First-principles data

Rh3Ni (space group P-6m2) | r2SCAN+rVV10 (remark: not the ground state; doubtful) | heat of formation: 0.10 eV atom⁻¹
IrNiCu4 (space group P4/mmm) | SevenNet-l3i5 (machine-learned potential) | elastic tensor component C44: 84.90 GPa | Poisson's ratio from the Hill-averaged bulk and shear moduli: 0.363 | longitudinal sound speed in the polycrystalline material: 4.673 km s⁻¹ | transverse acoustic velocity v_T in polycrystalline form: 2.164 km s⁻¹ | Debye temperature from elastic wave velocities: 315.1 K